Calculated properties

Within PBEsol, Ti2ZrMoC4 [Pmmm] (remark: without LO-TO splitting) is found to have a highest zone-center phonon frequency of 708 cm-1.

Hg2Zn3S5 [R3m] was studied in PBEsol (remark: without LO-TO splitting), where its highest zone-center phonon frequency equals 334 cm-1.

CuBC4N4 [P-43m] was studied in N12 (remark: without LO-TO splitting), where its highest zone-center phonon frequency equals 2362 cm-1.

Within PBEsol, Nb$_4$CP$_2$N [P-3m1] (remark: without LO-TO splitting) is found to have a highest zone-center phonon frequency of 623 cm-1.

SrMg$_2$H$_6$ [P4/mmm] was studied in PBEsol (remark: without LO-TO splitting), where its highest zone-center phonon frequency equals 1739 cm-1.

Within HSE06, Sr$_2$Mg$_3$O$_5$ [Immm] (+0.8% axial strain in the [001] direction) (remark: without LO-TO splitting) is found to have a highest zone-center phonon frequency of 591 cm-1.

Nb3W [Pm-3n] (+1.12% shear strain between [001] and [110]) was studied in PET-OMat-S (machine-learned potential) (remark: without LO-TO splitting), where its highest zone-center phonon frequency equals 298 cm-1.

Within HISS, D019 Mn$_3$Ge (remark: doubtful; without LO-TO splitting) is found to have a highest zone-center phonon frequency of 232 cm-1.

Within PET-OMat-S+D3(BJ) (machine-learned potential), CsBaP [P4/nmm] (remark: without LO-TO splitting) is found to have a highest zone-center phonon frequency of 194 cm-1.

Within SevenNet-l3i5+D3(BJ) (machine-learned potential), MgAg$_2$SnSe$_4$ [I-42m] (ε$_{biax}$ = +1% in the (100) plane, all other strains zero) (remark: without LO-TO splitting) is found to have a highest zone-center phonon frequency of 270 cm-1.

KSrBiBr$_6$ [P312] was studied in PET-OMAD-S (machine-learned potential) (remark: without LO-TO splitting), where its highest zone-center phonon frequency equals 156 cm-1.

SrCdSn$_2$P$_4$ [I-4] was studied in PBEsol (remark: without LO-TO splitting), where its highest zone-center phonon frequency equals 343 cm-1.